| formula | system | theory | remark | result |
|---|---|---|---|---|
| Sn-doped tetragonal Hf$_{0.5}$Zr$_{0.5}$O$_{2}$ (P42/nmc) with 37.5% of the cation sites substituted | unstressed, disorder represented by a single Sn$_{12}$Hf$_{10}$Zr$_{10}$O$_{64}$ quasirandom cell | DFT-PBEsol | not checked against measurements; the cell is held, and may deform if free | mean optical permittivity 5.16 |
| ferroelectric o-phase (Pca21) Hf$_{0.5}$Zr$_{0.5}$O$_{2}$ (111) layer between two grounded Ru (0001) contacts | 6 cation planes thick, ordered alloy, hcp Ru strained to fit the film, abrupt single-domain model, polarization counted from cubic fluorite, with 1/4 O added for each outermost cation at its top interface | PBEsol on r²SCAN+rVV10 geometries | not checked against measurements; such voltages were far off in lab checks, mostly with the wrong sign | built-in voltage (top electron barrier minus bottom, at zero displacement field) 0.02 V |
| B20 RuSi | Fe$_{\mathrm{i}}$ center | r²SCAN with HSE06 band edges | an unsure finite-size correction; a lower state may be missing; spin-orbit coupling matters here, and is left out; less sure for a partly filled d or f shell; a charge may not be stable; this method missed its lab check | transition level above valence band (-1/-2) 0.70 eV; transition level below conduction band (-1/-2) 0.04 eV |
| the gas-phase dissociation GeClI2⁻ → GeClI⁻ + I | - | ωB97M-V//ωB97X-D3(BJ) | not checked against measurements | dissociation energy at 0 K 2.97 eV |
| protonolysis reaction SiH(CH$_{3}$)$_{3}$(g) + CH$_{3}$OH(g) → SiH(CH$_{3}$)$_{2}$(OCH$_{3}$)(g) + CH$_{4}$(g) | - | transition-state theory with Eckart tunneling on PW6B95-D3(BJ)//ωB97X-D3(BJ) | the same calculation in ωB97M-V missed its lab check on rates | log10 of the rate constant in cm³ molecule⁻¹ s⁻¹ (100 °C, high-pressure limit) -38.3; log10 of the rate constant in cm³ molecule⁻¹ s⁻¹ (200 °C, high-pressure limit) -33.2; log10 of the rate constant in cm³ molecule⁻¹ s⁻¹ (300 °C, high-pressure limit) -29.9; log10 of the rate constant in cm³ molecule⁻¹ s⁻¹ (400 °C, high-pressure limit) -27.5 |
| individual Co adatom on Ru(0001) in the presence of 0.25 ML of coadsorbed S | - | transition-state theory on PBEsol with r²SCAN+rVV10's prefactor | not checked against measurements; the added element's arrangement is assumed | rate per path of hopping in the easiest direction (25 °C) 460000 s⁻¹; rate per path of hopping in the easiest direction (100 °C) 1.1e+07 s⁻¹; rate per path of hopping in the easiest direction (250 °C) 4.1e+08 s⁻¹; rate per path of hopping in the easiest direction (400 °C) 3e+09 s⁻¹ |
| gaseous W(NH2) | name: amidotungsten | ωB97M-V without VV10//ωB97X-D3(BJ) | a ground state's spin is unsure | dipole moment 1.23 D |
| Mo(110) (clean surface) | ordered monolayer of the thiol C6H5F9S (R-SH → RS* + ½ H2, R = 1H,1H,2H,2H-perfluorohexyl), molecular coverage 2.38 nm⁻², 1 per periodic cell | BEEF-vdW on rev-vdW-DF2 geometries | this kind of calculation missed its lab check; such changes were mostly too negative | change in work function on coating -0.66 eV |